At the GW (G₀W₀@PBE) level, α-cesium lead bromide (uniaxial [110] strain of +2%, laterally clamped) shows a computed band gap of 2.5 eV.